Computed values

Ba2HfSe4 (100) [I4/mmm], 10.2 Å film by HSE06 → valence band maximum below the vacuum level 5.00 eV
RbBeF3 (001) [P2_12_12_1], 18.8 Å film by LDA → valence band maximum below the vacuum level 7.17 eV
Hf2SnSSe5 [Cm], 2D sheet, 2 layers by HSE06+D3 → valence band maximum below the vacuum level 6.46 eV
Cd5STe4 (100) [I-4m2], 6.8 Å film by PBEsol → valence band maximum below the vacuum level 5.22 eV
Cs2SrSn2Se4 (010) [C2/m], 8.5 Å film by r2SCAN+D3(BJ)-ATM (remark: doubtful: the cells may differ in a second way, such as a distortion that only some of them made, so their differences needn't come from the stated change) → valence band maximum below the vacuum level 4.25 eV
SnPtO4 [C2/m], sheet, 2 layers by r2SCAN+rVV10 → valence band maximum below the vacuum level 7.64 eV
LaSbP2 (010) [Cm], 15.9 Å film by PBEsol → valence band maximum below the vacuum level 4.35 eV
BaPdS2 (110) [Cmcm], 11.3 Å film by HSE06 → valence band maximum below the vacuum level 4.21 eV
SrCaZnAs2 (010) [Cmc2_1], 8.2 Å film by HSE06 → valence band maximum below the vacuum level 2.82 eV
Sn4GeSSe9 [Cm], sheet, 1 layer by rVV10 (remark: doubtful) → valence band maximum below the vacuum level 6.01 eV
Cs2AgVS4 [Fddd], (010) surface, 7.0 Å film by HISS → valence band maximum below the vacuum level 5.21 eV
layered perovskite NaLaTiO4 (100), 3.7 Å film by HSE12s → valence band maximum below the vacuum level 6.74 eV
CuBiO3 [P21/c], (001) surface, 12.6 Å film by PBEsol → valence band maximum below the vacuum level 5.38 eV
Cd3Hg2S5 (010) [Imm2], 10.3 Å film by PBEsol → valence band maximum below the vacuum level 5.85 eV
K2CaSn2S4 (100) [C2/m], 6.5 Å film by HISS → valence band maximum below the vacuum level 4.82 eV
ZrTiI4 [Cm], sheet, 3 layers by LDA (remark: doubtful) → valence band maximum below the vacuum level 4.19 eV